| compound | space group | system | theory | result |
|---|---|---|---|---|
| Mg2GaZr | I4/mmm | - | r²SCAN | ρ 4.258 g/cm3; ⟨dNN⟩ 2.854 Å; unit-cell parameter a 4.036 Å; unit-cell edge length c 10.03 Å; average of the 12 shortest interatomic distances from the Mg site 3.097 Å |
| MoTi4GeSi2 | Cmcm | - | r²SCAN | ρ 5.777 g/cm3; ⟨dNN⟩ 2.735 Å; unit-cell parameter a 5.648 Å; lattice constant b 15.03 Å; unit-cell edge length c 5.639 Å |
| Pd9InPb2 | P-3m1 | - | r²SCAN | ρ 12.36 g/cm3; ⟨dNN⟩ 2.845 Å; unit-cell parameter a 5.729 Å; unit-cell edge length c 7.028 Å; average of the 12 shortest interatomic distances from the In site 2.851 Å |
| C2H8CdI2N4O2 | P2_1/c | - | HSE06+D3 | ρ 3.052 g/cm3; ⟨dNN⟩ 1.307 Å; unit-cell parameter a 9.176 Å; lattice constant b 7.615 Å; unit-cell edge length c 15.16 Å; conventional unit cell angle β 92.31 degrees |
| Ga5AlIn2P6As2 | Pm | - | r²SCAN | ρ 4.395 g/cm3; ⟨dNN⟩ 2.397 Å; unit-cell parameter a 6.878 Å; lattice constant b 3.972 Å; unit-cell edge length c 13.21 Å; conventional unit cell angle β 100.0 degrees |
| C48H20I4 | P-1 | - | rVV10 | ρ 2.184 g/cm3; ⟨dNN⟩ 1.271 Å; unit-cell parameter a 4.087 Å; lattice constant b 14.55 Å; unit-cell edge length c 15.97 Å; average I-site bond length (first coordination sphere) 2.121 Å |
| Al6RhAgW4 | P-3m1 | - | r²SCAN | ρ 10.54 g/cm3; ⟨dNN⟩ 2.547 Å; unit-cell parameter a 5.099 Å; unit-cell edge length c 7.757 Å; average of the 6 shortest interatomic distances from the Ag site 2.518 Å |
| Pb2Co2Ca | I4/mmm | - | r²SCAN | ρ 8.988 g/cm3; ⟨dNN⟩ 2.705 Å; unit-cell parameter a 4.248 Å; unit-cell edge length c 11.72 Å; average of the 4 shortest interatomic distances from the Pb site 2.537 Å |
| Pd8W | I4/mmm | - | r²SCAN | ρ 12.85 g/cm3; ⟨dNN⟩ 2.689 Å; unit-cell parameter a 8.259 Å; unit-cell edge length c 3.922 Å; average of the 12 shortest interatomic distances from the Pd site 2.766 Å |
| ZrCr4Se8 | P-3m1 | spins alternating (10-10) planes | PBEsol | ρ 6.166 g/cm3; ⟨dNN⟩ 2.508 Å |
| Ir3Ge7-type molybdenum antimonide | - | -1% uniaxial strain along [001] | r²SCAN | ρ 8.536 g/cm3; ⟨dNN⟩ 2.807 Å; smallest first-neighbour distance of molybdenum 2.793 Å; maximum first-shell Mo–neighbour separation r_max 3.059 Å; average lateral strain 0.327 % |
| C2N2Te2 | P212121 | - | rev-vdW-DF2 | ρ 3.674 g/cm3; ⟨dNN⟩ 1.475 Å; unit-cell parameter a 5.068 Å; lattice constant b 6.510 Å; unit-cell edge length c 16.84 Å; average Te-site bond length (first coordination sphere) 2.082 Å |